Calculated properties

Formula  Theory  Remark  Thermochemical threshold energy at 0 K [eV]
gas-phase dissociative ionization e⁻ + Ni(CO)(PMe3) → Ni(CO)⁺ + PMe3 + 2 e⁻  CCSD(T)//ωB97X-D3(BJ)  not checked against measurements; a large triples correction  9.85